[r2SCAN] Sn at the coincidence interface of Ru(0001) with N-terminated WC-type TaN(0001), substituting on the most open Ru site, one solute atom per 1.01 nm², matched at 16:13 surface cells, rotated by 13.9°, TaN strained by 2.2% and 2.2% (remark: not checked against measurements; an idealized interface, with no sites tried inside the TaN): energy change on moving the solute from a substitutional site in bulk Ru to the segregation site = -0.25 eV
[r2SCAN] Pt at the (11-21)[1-100] symmetric tilt grain boundary of hcp Ru, substituting on the most compressed Ru site, one solute atom per 0.84 nm² (remark: this method missed its lab check): energy change on moving the solute from a substitutional site in bulk Ru to the segregation site = -0.02 eV
[PBEsol] Hf-segregated Ru(0001)/α-quartz SiO2(0001) coincidence interface, O-terminated, one solute atom per 0.82 nm², matched at 13:4 surface cells, rotated by 13.9°, SiO2 strained by -0.9% and -0.9% (remark: not checked against measurements; an idealized interface, with no sites tried inside the SiO2): minimum segregation energy over all sites, relative to a substitutional site in bulk Ru (negative if bound) = -3.75 eV
[r2SCAN] interfacial Ag in the Ru(0001)/N-TiN(111) coincidence interface (N-terminated TiN), substituting on the most open Ru site, one solute atom per 1.01 nm², matched at 16:13 surface cells, rotated by 13.9°, TiN strained by 0.3% and 0.3% (remark: not checked against measurements; an idealized interface, with no sites tried inside the TiN): energy change on moving the solute from a substitutional site in bulk Ru to the segregation site = -0.38 eV
[r2SCAN] Ge at the coincidence interface of Ru(0001) with Si-terminated 3C-SiC(111), substituting for Ru 1.2 Å from the interface plane, one solute atom per 0.76 nm², matched at 4:3 surface cells, rotated by 30°, SiC strained by 1.4% and 1.4% (remark: not checked against measurements; an idealized interface, with no sites tried inside the SiC): energy change on moving the solute from a substitutional site in bulk Ru to the segregation site = -0.54 eV